First-principles data

[r²SCAN+U] KCrO₂ (space group #194): calculated Eg (direct) = 3.38 eV
[HSE06] Ba₂AgBSe₄ (space group #70): calculated Eg (direct) = 2.83 eV
[HSE06] TiIrP (space group #186): calculated Eg (direct) = 0.43 eV
[HSE06] Pb₂ZnF₆ (space group #41): calculated Eg (direct) = 6.09 eV
[r²SCAN] RbSrOsO₄ (space group #129): calculated Eg (direct) = 0.92 eV
[r²SCAN+rVV10] Lu2CdSe4 (space group Fd-3m): calculated Eg (direct) = 1.05 eV
[HSE06] Ba₂HfS₄ (space group #139): calculated Eg (direct) = 1.83 eV
[HSE06] NaF2 (space group P21/m): calculated Eg (direct) = 4.07 eV
[HSE06] BaPbF4 (space group P4/nmm): calculated Eg (direct) = 5.27 eV
[HSE06] CsAg₃HgTe₃ (space group #67): calculated Eg (direct) = 0.32 eV
[HSE06] BaCuP (space group #194): calculated Eg (direct) = 0.94 eV, crystal density = 5.45 g/cm3, energy relative to the most stable decomposition products = -85 meV atom⁻¹
[HSE06] RbBeF₃ (space group #19): calculated Eg (direct) = 9.13 eV
[HSE06] Na3AlH6 (space group Fm-3m): calculated Eg (direct) = 3.83 eV, crystal density = 1.48 g/cm3, energy relative to the most stable decomposition products = 35 meV atom⁻¹; vs experimental value: Na3AlH6 (P21/c): density 1.455 g/cm³
[HSE06] Na₂BaCu₂As₂ (space group #6): calculated Eg (direct) = 1.25 eV
[HSE06] SrTiF₆ (space group #148): calculated Eg (direct) = 7.28 eV
[r²SCAN] CrVAsO6 (space group P42nm): calculated Eg (direct) = 0.77 eV
[r²SCANh] Ca₂Sn₂Ge₃O₁₂ (space group #142): calculated Eg (direct) = 4.07 eV, calculated band gap including spin-orbit coupling = 4.07 eV, crystal density = 5.02 g/cm3, energy relative to the most stable decomposition products = 29 meV atom⁻¹
[HSE06] KAlTe₂ (space group #140): calculated Eg (direct) = 2.54 eV
[HSE06] FeO(OH) (space group #44): calculated Eg (direct) = 4.02 eV
[HSE06] Li₂CaGeO₄ (space group #82): calculated Eg (direct) = 5.83 eV
[HSE06] BaPdF₆ (space group #166): calculated Eg (direct) = 4.36 eV
[HSE06] LiBaF₃ (space group #221): calculated Eg (direct) = 8.78 eV; vs experimental value: band gap 9.8 eV
[r²SCAN+U] NaLiNi2F6 (space group R3): calculated Eg (direct) = 5.15 eV
[HSE06] BaMgGe (space group Pnma): calculated Eg (direct) = 0.38 eV, crystal density = 4.56 g/cm3, energy relative to the most stable decomposition products = 45 meV atom⁻¹; vs experimental value: BaMgGe (anti-PbFCl type, P4/nmm): density 4.54 g/cm³ (directly measured density)